## GePtO4 (Cmmm)
SevenNet-0 (machine-learned potential) results
volume: 10.7 Å³ per atom

## CaHfCu4Al2 (P-6m2), neutral Ca-on-Hf antisite defect, relative to the pure elements, supercell of 32 atoms
AM05 results
remark: doubtful: it includes the strain energy of another functional's geometry
formation energy: 1.05 eV